Within PET-OMat-S (machine-learned potential), Ag1 Al3 Co2 in P4/mmm is found to have an ω_max(Γ) of the simulation cell of 364.1 cm⁻¹.
Cu1 Ni3 in Fmmm was studied in DFT-HSE06 (remark: doubtful), where its ω_max(Γ) of the simulation cell equals 284.6 cm⁻¹.
Within r2SCAN+D3(BJ)-ATM, strontium zirconate in P21/m is found to have an ω_max(Γ) of the simulation cell of 771.0 cm⁻¹.
Within DFT-r2SCAN, Al3 As1 In1 N1 P2 in Pm is found to have an ω_max(Γ) of the simulation cell of 596.3 cm⁻¹ and a ΔH_mix relative to Al4NP2As (Pm) and In4NP2As (Pm) of 29.21 meV per atom.
Within DFT-r2SCAN, Au2 Cu1 P1 Se4 in I-4 is found to have an ω_max(Γ) of the simulation cell of 335.0 cm⁻¹.
Within DFT-r2SCAN, Cd1 Cl3 F1 K2 in Immm is found to have an ω_max(Γ) of the simulation cell of 421.2 cm⁻¹.
Within DFT-r2SCAN, Cl1 H1 O1 Rb2 in P21/m is found to have an ω_max(Γ) of the simulation cell of 3772 cm⁻¹.
Within DFT-r2SCAN, wurtzite ZnS in P63mc is found to have an ω_max(Γ) of the simulation cell of 340.3 cm⁻¹.
Au2 Pb1 Ti3 in P4/mmm was studied in MACE-MPA-0 (machine-learned potential), where its ω_max(Γ) of the simulation cell equals 201.8 cm⁻¹.
Within DFT-PBEsol, Cd3 Mg1 Se4 in P-42m (at the lattice parameters of MnCd3Se4) is found to have an ω_max(Γ) of the simulation cell of 300.7 cm⁻¹.
Pt2Mg3In in Pn-3m was studied in DFT-PBEsol, where its ω_max(Γ) of the simulation cell equals 282.4 cm⁻¹.
Mg4 Sr1 in Fmmm was studied in PET-MAD-S 1.6 (machine-learned potential), where its ω_max(Γ) of the simulation cell equals 271.3 cm⁻¹.
SrZn2Cl6 in C2/m was studied in DFT-PBEsol, where its ω_max(Γ) of the simulation cell equals 355.6 cm⁻¹.
Within DFT-PBEsol, Ba1 O3 Sb1 in R-3 is found to have an ω_max(Γ) of the simulation cell of 568.2 cm⁻¹.
Within PET-OMAD-S (machine-learned potential), AlB2-type tungsten diboride in P6/mmm is found to have an ω_max(Γ) of the simulation cell of 868.5 cm⁻¹.
Within DFT-r2SCAN, rocksalt indium nitride is found to have an ω_max(Γ) of the simulation cell of 500.2 cm⁻¹.